DFT results

Compound, System, Method, Remark, Phonon frequency at 50% thermal conductivity accumulation [THz], MFP below which phonons contribute 50% of the lattice thermal conductivity [nm]
4H-SiC, "Ca replacing Si (CaSi), 4H polytype, quasi-cubic (k) Si site, charge -2, no free-carrier scattering, 1e20 defects/cm³, 300 K, relaxation-time approximation", PBEsol (partly with r2SCAN force constants) + T-matrix and Boltzmann transport, "the same calculation in r2SCAN missed its lab check on dopants that give free carriers; the defect's scattering is probably a little low; from a small supercell, whose images affect the defect strongly", 2.6, 1400